Calculated properties

formula	space group	case	functional	remark	result
the reaction SiH3Cl* → SiH3* + Cl* on Si-terminated NbSi2(10-12) precovered with 16.3 F per nm²	-	1.53 nm² cell	harmonic transition-state theory on RPBE//rev-vdW-DF2	the layer has a lower arrangement that the search missed; the barrier may be too high, as the path starts above the reactants' lowest state; the saddle has no imaginary mode on a rigid slab; the surface itself rearranges; the layer rearranges into a higher form than its reference, and a lower one may exist; may include a further rebuilding of the surface	log10 of the reactive sticking probability at 300 °C, assuming no blocking by the layer -46.6
hafnium nitride (HfN)	Fm-3m, no. 225	free-standing (100) slab, 1.35 nm thick,, 6 atomic layers thick, [011] transport direction, T = 300 K	PBEsol on rescaled r2SCAN geometries	not checked against measurements	ballistic conductance per unit width 16.1 G₀/nm; ballistic conductance normalised to cross-sectional area 0.926 ×10¹⁵ S/m²; specific ballistic conductance (G/A) divided by its bulk value 0.792; conductivity ratio σ/σ_bulk assuming equal, constant relaxation times 0.731
step Si3H8* → SiH3SiH2* + SiH3* on the (100) surface of CoSi, Co/Si-terminated, precovered with 0.6 iPr-dad per nm²	-	1.56 nm² cell, iPr-dad: 1,4-diisopropyl-1,4-diazabutadiene	harmonic transition-state theory on optB88-vdW//rev-vdW-DF2	the same calculation in rev-vdW-DF2 missed its lab check on clean surfaces' barriers	common logarithm of the rate constant of the back reaction in s⁻¹ per site, at 300 °C and unit coverages 5.7; log10 of the reactive sticking probability at 300 °C, assuming no blocking by the layer 0.0
As at the (530)[001] Σ17 symmetric tilt GB in bcc Mo	-	minimum-energy interstitial configuration, one solute per 0.87 nm²	r2SCAN	this method missed its lab check	impurity segregation energy with respect to the substitutional position in bulk Mo (negative = attractive) -0.62 eV
MgF2(110) surface	-	ligand transfer F* + In(CH3)3 → CH3* + InF(CH3)2, which hands CH3 to a top Mg atom (originally bonded to 5 F), 1.58 nm² supercell	ωB97M-V//r2SCAN+rVV10	r2SCAN+rVV10 missed its lab check on barriers; a higher saddle may lie on the way; no saddle was found; the ligand ends on another atom	highest overall barrier between any state and a later state, with the desorption step counted 2.91 eV
quartz (SiO2)	P3221, no. 154	Ga_Si-Sn_Si complex, charge 0, spin 1/2, about C1 symmetry, nucleus: O with 1 Si at 1.60 Å and 1 Ga at 1.78 Å, 2.68 Å from the atom with the most spin	PBEsol on HSE06 geometries	-	isotropic ¹⁷O HFCC -7.11 MHz; ¹⁷O anisotropic hfi parameter (A∥ − a)/2 -24.9 MHz; ¹⁷O quadrupole coupling constant -3.37 MHz; atomic spin population (Voronoi partitioning) 0.159 electrons
La2O3(0001) (hexagonal, hydroxylated, 10.0 OH/nm²)	-	band of the bend of OH bonded to three La (the highest in wavenumber of 3 such; one mode per cell) at the reacting site before the step O-HfCl3* + H2O → O-HfCl2(OH)* + HCl (earlier: HfCl4 binds at O-H and loses Cl as HCl), 1.2 nm² surface cell	r2SCAN+rVV10	such values missed their lab check in r2SCAN+rVV10; one of several forms of this termination	band position (harmonic approximation) 669 1/cm; harmonic wavenumber with deuterium substituted for hydrogen 491 1/cm
nickel silicide (Ni2Si)	Pnma, no. 62	Cl at a vacancy trap on the Si sublattice, nearest neighbors of Cl: 9 Ni	r2SCAN	-	Cl LVM energy (lowest of 3 modes, fixed host) 19 meV; intermediate ħω of the three localized Cl modes in a rigid host lattice 25 meV; highest Cl vibrational frequency ħω in the rigid-lattice approximation 27 meV
a-InGaZnO4 at a low density of 5.24 g/cm³	-	O atom (bonded to 2 In, 1 Ga and 1 Zn; 3.84 Å from the defect) at an O vacancy (charge +2; the missing O was bonded to 1 In, 1 Ga and 1 Zn; nearest metals Ga at 2.4 Å, In at 2.5 Å, Zn at 2.6 Å, Ga at 2.8 Å and Zn at 3.3 Å)	r2SCAN	such values missed their lab check; a learned potential made the glass	oxygen-17 quadrupolar coupling C_Q 3.16 MHz; η_Q 0.16
ordered Mg0.5Zn0.5O	Pmc21, no. 26	point defect Al_i, chemically ordered alloy	DD-RSH-CAM	this charge state isn't settled	d_min(Al–O), q = +3 1.75 angstrom; d_min(Al–O), q = +2 1.75 angstrom; d_min(Al–O), q = +1 1.81 angstrom
SiH2Cl2 on the Si-terminated CoSi2(111) surface with a precoverage of 4.0 Cp per nm²	-	supercell area of 1.49 nm²	optB88-vdW//rev-vdW-DF2	the same calculation in rev-vdW-DF2 missed its lab check on clean surfaces; the layer has a lower arrangement that the search missed	adsorption energy ΔE_ads (exothermic negative) -0.58 eV
Al(CH3)2Cl* on Al/Sc-terminated Al3Sc(111) precovered with 8.6 Cl*/nm²	-	supercell area of 1.16 nm²	r2SCAN+rVV10//rev-vdW-DF2	the same calculation in rev-vdW-DF2 missed its lab check on clean surfaces; an adsorbed state may be short-lived; it binds differently on the clean surface	ΔE_ads relative to the clean surface (positive = weaker adsorption) 1.10 eV
am-In2O3	-	In atom (bonded to 6 O; 3.41 Å from the defect) at an O vacancy holding one H (charge +1; as H on metal; the missing O was bonded to 4 In; nearest metals In at 2.0 Å, In at 2.4 Å, In at 2.5 Å, In at 2.6 Å and In at 3.4 Å)	HSE06 on r2SCAN geometries	such values missed their lab check, which had only other elements; a learned potential made the glass	¹¹⁵In nuclear quadrupole coupling constant (C_Q) 131 MHz
amorphous 5:1:3 indium-gallium-zinc oxide	-	Zn atom (bonded to 4 O; 3.93 Å from the defect) at an O vacancy with one H 2.4 Å away (charge -1; as H on metal; the missing O was bonded to 2 In, 1 Ga and 1 Zn; the metals nearest to the vacant site are In at 1.5 Å, In at 1.8 Å, Zn at 2.6 Å, Ga at 2.9 Å and Zn at 3.7 Å)	r2SCAN	such values missed their lab check; a learned potential made the glass; it may ionize in a larger cell; metals trap two of the electrons, and in HSE06 such forms are almost never as stable as charge +1	nuclear quadrupole coupling constant C_Q of ⁶⁷Zn -18.4 MHz; η_Q 0.79
bare GaAs(110)	-	C atom (bonded to 2 H, C and Ga; C-C 1.53 Å, C-Ga 2.06 Å) of intact adsorbed GaEt3, coverage 0.74 per nm²	r2SCAN on r2SCAN+rVV10 geometries	at best metastable, as a reacted form is lower	C Bader charge (ground state) -0.36 e; final-state partial charge on C from Bader analysis, including the charge of the core hole -1.23 e; extra electrons in the adsorbate's Bader volumes with the core hole relative to the ground state (overestimate of charge transfer) 0.27
gallium nitride (GaN)	-	Al_Ga-F_i complex, charge 0, spin 1/2, about Cs symmetry, nucleus: N with 4 Ga at 1.93 to 1.97 Å, 2.69 Å from the atom with the most spin	r2SCAN on HSE06 geometries	this charge is never the stable one	¹⁴N nuclear quadrupole coupling constant 0.30 MHz; atomic spin population (Voronoi partitioning) 0.085 electrons